Simulation summary

* H/Si(110) (initially one H atop each surface Si) with 4.8 × 10¹⁴ cm⁻² of added HF, recoil ejection of SiF3 from the surface, 5.905 eV center-of-mass recoil of SiF3 along the outward normal, with its Si atom 1.43 Å below the highest atom and 1 Si-Si bond to the substrate, cell area 1.25 nm², T = 0 K, one trajectory: r2SCAN molecular dynamics magnetic moment within the SiF3's atomic spheres (at 14.8 fs) 0.00 μB, magnetic moment within the SiF3's atomic spheres (at 29.8 fs) 0.00 μB, magnetic moment within the SiF3's atomic spheres (at 46.3 fs) 0.00 μB, magnetic moment within the SiF3's atomic spheres (at 65.8 fs) 0.00 μB, magnetic moment within the SiF3's atomic spheres (at 91.3 fs) 0.00 μB, magnetic moment within the SiF3's atomic spheres (at 125.8 fs) 0.00 μB